{"formula": "UGeTe", "sg": "I4/mmm", "xc": "LDA+SOC", "magnetic moment [Bohr magnetons per atom]": 0.39}
{"formula": "Cu₂MnI₄", "sg": "Fmm2", "case": "on the lattice of Cu2CoI4", "xc": "HSE06", "magnetic moment [Bohr magnetons per atom]": 0.00}